{"formula": "ottemannite (ditin trisulfide)", "case": "+1% uniaxial strain along [010]", "xc": "HSE06", "lowest Γ-point phonon frequency excluding acoustic modes (imaginary reported as negative) [cm^-1]": 23.04}
{"formula": "Pb5SSe3Te", "sg": "I4mm, No. 107", "case": "-2.25% uniaxial strain along [001], other dimensions held", "xc": "PET-OMat-S (machine-learned potential)", "lowest Γ-point phonon frequency excluding acoustic modes (imaginary reported as negative) [cm^-1]": -52.23}